First-principles data

[N12] CaAg6In6 (C2/m), Zn substituting for Ag (site 1 of 2), 1 in 12: density of states within about 0.4 eV of the Fermi level = 0.335 states/eV per atom
[evGW0@r2SCAN] Mo2SSeTe2 (C2/m): calculated band gap = 0.76 eV
[r²SCAN] Po (R-3m), (10-10) surface, 5.5 Å film (remark: doubtful): surface energy = 0.30 J/m²
[HSE06] V5Se4 (I4/m), Au_V (12-fold site), 1 in every 15 substituted: substitution energy = 3.19 eV
[PBEsol] Pb2GeTeSe2 (C2/m): lattice constant a = 7.349 Å, lattice constant b = 12.86 Å, lattice constant c = 4.251 Å, density = 7.809 g/cm³, mean distance to the nearest neighbour = 2.934 Å, mean distance from Te to its 6 nearest neighbours = 3.101 Å
[r²SCAN] CoHfF6 (Fm-3m), Fe_Co, 1 in every 4 substituted (remark: doubtful: the run may have ended in a false, metastable or unconverged electronic or spin state): density of states within about 0.4 eV of the Fermi level = 0.413 states/eV per atom, spin polarisation near the Fermi level = -100 %
[HSEsol] perovskite ZnGeO3 (Pnma): calculated smallest direct gap = 3.945 eV
[SCAN+rVV10] FeSbSe (P21/c), (100) surface, slab thickness = 11.3 Å: ionization potential = 4.87 eV
[PBEsol] RuIr3O8 (Immm), neutral Ru_Ir (site 2 of 2), 24 atoms/cell: density of states within about 0.4 eV of the Fermi level = 0.484 states/eV per atom
[r²SCAN] LaScGa2 (Fm-3m), (110) surface, 7.5 Å film: density of states within about 0.2 eV of the Fermi level = 1.155 states/eV per atom
[PET-OMat-S (machine-learned potential)] Cr5Mn (Cmmm): volume = 11.5 Å³ per atom
[AM05] ilmenite-type ZnSiO3 (R-3), Na_Zn, 1 in every 8 substituted (remark: doubtful: the moment doesn't fit the electron count, so bands are partly filled on this k-mesh): net spin moment of the cell = 0.746 μB, largest spin moment on one atom = 0.041 μB
[HSE06] beta-Y2Si2O7 (C2/m), Re substituting for Si, 1 in 6: substitution energy = 7.22 eV
[PBEsol] HfTiMo2N2 (Pm): density of states within about 0.4 eV of the Fermi level = 0.456 states/eV per atom
[rVV10] MnS2 (P-3m1), nanosheet, 2L: mean distance to the nearest neighbour = 2.353 Å, height between the outermost atoms = 8.279 Å, mean spacing of the layers = 5.611 Å
[r²SCAN] Ta4W3Ir (Pmmm): density of states within about 0.4 eV of the Fermi level = 0.488 states/eV per atom
[PBEsol] Ba3In2Sn3 (Cmcm): energy of formation = -0.63 eV per atom
[HISS] YFePdSi2 (I-4m2), (100) surface, slab thickness = 5.9 Å (remark: doubtful: it includes the strain energy of another functional's geometry): surface energy = 1.19 J/m²
[AM05] KNaTa2O6 (Fm-3m), Sr_K, 1 in every 4 substituted (remark: doubtful: it includes the strain energy of another functional's geometry): substitution energy = -2.18 eV
[PET-MAD-S 1.6 (machine-learned potential)] TaSeS (Pm) (remark: doubtful: it includes the strain energy of another functional's geometry): energy of mixing from TaSe2 and TaS2 in the R3m structure = -1.070 meV/atom
[r²SCAN] MnRh4NiGa2 (P4/mmm), Co_Ni, 1 in every 4 substituted: substitution energy = 0.07 eV
[vdW-DF-cx] BaMg2LaCo (P4/mmm), neutral La-on-Mg antisite, 30-atom cell, from the pure elements (remark: doubtful: it includes the strain energy of another functional's geometry): defect formation energy = 0.31 eV
[PET-OMat-S (machine-learned potential)] W3MoGeSi7 (Imm2), neutral Ge_Si (site 2 of 5), 36 atoms per supercell, pure elements as reference: defect formation energy = 0.74 eV
[r²SCAN] Ag14SnGe (Amm2), neutral Sn-on-Ag antisite (site 4 of 7), 32-atom cell: mean outward shift of the defect site's first shell of neighbours = 0.041 Å, largest shift of a host atom = 0.140 Å